cubic ReV (#221) by rSCAN → V/N 13.8 Å^3/atom
trigonal InRbSbH (#156) by WC → electron effective mass m* 0.06 mₑ
MgZrCuAg (F-43m) by EAM (force field) → Voigt–Reuss–Hill shear modulus 28.50 GPa, E$_{Hill}$ 78.04 GPa, C$_{11}$ 114.5 GPa, C$_{12}$ 92.01 GPa, C$_{44}$ 52.15 GPa, VRH Poisson's ratio 0.369
tetragonal Pb$_4$CaS$_5$ (#87) by PET-OMat-S (machine-learned potential) → bulk elastic modulus 53 GPa
tetragonal Cu$_3$Au$_2$ (#139) by SevenNet-0 (machine-learned potential) → V/N 14.4 Å^3/atom
tetragonal InSc$_2$YN (#123), uniaxial [110] strain of -0.75% by DFT-r2SCAN → a 4.488 Å, lattice parameter c 4.756 Å, density ρ 5.333 g cm⁻³, average nearest-neighbor distance 2.454 Å, smallest first-neighbour distance of nitrogen 2.244 Å, distance from N to its farthest first-shell neighbor 2.378 Å
trigonal ordered Si$_{0.5}$Ge$_{0.5}$ (#156), under an applied pressure of 4.5 GPa by DFT-r2SCAN → V/N 20.3 Å^3/atom
trigonal Al$_5$InP$_4$As$_2$ (#156) by r2SCAN50 → calculated lowest direct band-gap energy E$_{dir}$ 4.503 eV